Ba<sub>3</sub>Ga<sub>2</sub>Ge<sub>2</sub> (010) (Immm), 10.0 Å thin film; r2SCAN; density of states within about 0.2 eV of the Fermi level 0.596 states/eV per atom
YSc<sub>2</sub>Al (110) (P4mm), 9.4 Å thin film; HSEsol; density of states within about 0.2 eV of the Fermi level 0.718 states/eV per atom
Hf<sub>3</sub>Zr<sub>2</sub>CN<sub>4</sub> (110) (I4mm), 9.1 Å thin film; PBEsol; density of states within about 0.2 eV of the Fermi level 0.309 states/eV per atom
La<sub>3</sub>RuIn (10-10) (P6<sub>3</sub>/mmc), 19.5 Å thin film; r2SCAN; density of states within about 0.2 eV of the Fermi level 0.668 states/eV per atom
Hf<sub>2</sub>Ge (101) (I4/mcm), 4.1 Å thin film; PBEsol; density of states within about 0.2 eV of the Fermi level 1.133 states/eV per atom
Sc5As4Se (I4/m), (110) surface, 12.1 Å film; HSE06; density of states within about 0.2 eV of the Fermi level 0.182 states/eV per atom
NbMo6 (R-3m); SCAN+rVV10; density of states within about 0.2 eV of the Fermi level 0.482 states/eV per atom
MnCo<sub>5</sub>Ga<sub>6</sub> (001) (Immm), 18.0 Å thin film; r2SCAN; density of states within about 0.2 eV of the Fermi level 0.399 states/eV per atom; spin polarisation near the Fermi level 2.97 %; largest spin moment on one atom 3.514 μB
Heusler YAu<sub>2</sub>In (110), 9.7 Å thin film; r2SCAN+SOC; density of states within about 0.2 eV of the Fermi level 0.499 states/eV per atom
FeIrCo<sub>4</sub> (110) (Pmmm), 4.1 Å thin film; HSEsol (remark: not the ground state); density of states within about 0.2 eV of the Fermi level 0.295 states/eV per atom; spin polarisation near the Fermi level -41.73 %; largest spin moment on one atom 3.293 μB
Au2Cu3Al2 (C2/m); SCAN+rVV10; density of states within about 0.2 eV of the Fermi level 0.260 states/eV per atom
ScAsTe (100) (P4/nmm), 5.8 Å thin film; LDA; density of states within about 0.2 eV of the Fermi level 0.661 states/eV per atom
YPdAuIn (F-43m); PBEsol; density of states within about 0.2 eV of the Fermi level 0.515 states/eV per atom; mean Fermi velocity 6.821 10⁵ m/s
BaBi<sub>3</sub> (111) (Pm-3m), 8.8 Å thin film; PBEsol (remark: doubtful); density of states within about 0.2 eV of the Fermi level 0.577 states/eV per atom
Mg<sub>3</sub>Rh<sub>2</sub>NiIn<sub>3</sub> (10-10) (P-62m), 19.6 Å thin film; PBEsol; density of states within about 0.2 eV of the Fermi level 0.457 states/eV per atom
Ta<sub>5</sub>Cu<sub>4</sub>Ge<sub>4</sub> (101) (I4/m), 3.4 Å thin film; HSE06; density of states within about 0.2 eV of the Fermi level 0.486 states/eV per atom
V<sub>3</sub>Cu<sub>2</sub> (I4/mmm); BLYP; density of states within about 0.2 eV of the Fermi level 0.754 states/eV per atom
Au2SnBi (Pmmn); v2-sregTM; density of states within about 0.2 eV of the Fermi level 0.412 states/eV per atom
UBi2 (P4/nmm), (100) surface, 4.4 Å film; LDA (remark: not the ground state); density of states within about 0.2 eV of the Fermi level 3.757 states/eV per atom; spin polarisation near the Fermi level 91.02 %; largest spin moment on one atom 1.991 μB
YScPd<sub>2</sub>Ga<sub>2</sub> (10-10) (P-3m1), 11.4 Å thin film; WC; density of states within about 0.2 eV of the Fermi level 0.791 states/eV per atom
Rh<sub>4</sub>CoNi<sub>5</sub> (100) (C2/m), 6.4 Å thin film; HSE06 (remark: doubtful: the run may have ended in a false, metastable or unconverged electronic or spin state); density of states within about 0.2 eV of the Fermi level 0.392 states/eV per atom; spin polarisation near the Fermi level -38.93 %
Mg<sub>6</sub>Pt<sub>2</sub>Ag (10-10) (P-3m1), 15.9 Å thin film; WC; density of states within about 0.2 eV of the Fermi level 0.334 states/eV per atom
Ir<sub>3</sub>Ni (11-20) (P-6m2), 5.4 Å thin film; BLYP; density of states within about 0.2 eV of the Fermi level 1.677 states/eV per atom; spin polarisation near the Fermi level -13.87 %; largest spin moment on one atom 0.410 μB
SrPd<sub>2</sub>Sb<sub>2</sub>, (100)-cut slab, ~14 Å thick, outermost Pd replaced by Ni; HISS; density of states within about 0.2 eV of the Fermi level 0.367 states/eV per atom